Computed values

Crystal & Symmetry & Case & Method & Surface energy [J/m²] \\
\hline
GaPdSc & Pnma, orthorhombic & (201) slab & PBEsol & 1.48 \\
InHf6N3 & P21/m & (100) surface & r2SCAN & 1.54 \\